Calculated properties

Calculations on ordered Rb0.5K0.5Cl in P4/mmm, No. 123 (-1.6% uniaxial strain along [001]) with PBE+SOC yield an energy relative to the unstrained structure of 1.069 meV atom⁻¹ and a longitudinal stress in uniaxial tension (+) or compression (−) of -0.730 GPa.
Calculations on alpha-cristobalite SiO2 in P41212 with DFT (PBEsol) yield a bulk modulus of 14 GPa. As measured, it has a bulk modulus of 16.4 GPa (α-cristobalite, 298 K, adiabatic).